ScAsS3 in P21/m
functional: r²SCAN+D3(BJ)
electron effective mass m*: 0.58 m_e

Ga2Cs2As2O in C2/m
functional: DFT-LDA
electron effective mass m*: 0.27 m_e

ordered Cd0.5Mg0.25Zn0.25O in P1
functional: DFT (PBEsol)
electron effective mass m*: 0.12 m_e

ordered Hg0.2Zn0.8Te in Imm2
functional: r²SCAN+rVV10
electron effective mass m*: 0.09 m_e

Ga3AlHgSb4Te in Pm
functional: r2SCAN meta-GGA
electron effective mass m*: 0.03 m_e

AlAsSiS in P3m1, sheet, 3 layers
functional: DFT-LDA
electron effective mass m*: 0.61 m_e

ordered GeS0.5Te0.5 in Pmc21
functional: HSE06 hybrid DFT
remark: doubtful: the result may have an error that comes from the set-up or the analysis
electron effective mass m*: 0.37 m_e

GaNi2AgF8 in Cmmm
functional: DFT (PBEsol)
remark: doubtful: the gap is so narrow that the bands may be inverted
electron effective mass m*: 1.49 m_e